Simulation summary

According to r2SCAN+rVV10, one CH4 molecule in normal-density SiO₂ continuous random network generated by bond switching (at one cell's lowest site, centred 3.07 Å from the nearest atom of the undisturbed glass, closest contact H to O 2.56 Å, at rest) (remark: the glass is a bond-switching model) has a guest harm. vib. freq. (highest, glass fixed) of 3140 cm^-1, a 2nd largest harmonic wavenumber of the guest species with the host immobilized of 3140 cm^-1, a harmonic vibrational frequency of the guest's 3rd highest mode with the glass atoms frozen of 3120 cm^-1, a 4th highest harmonic normal-mode frequency of the gas species with the glass network fixed of 3010 cm^-1, a 5th highest harmonic normal-mode frequency of the gas species with the glass network fixed of 1540 cm^-1 and a 6th highest harmonic normal-mode frequency of the gas species with the glass network fixed of 1540 cm^-1.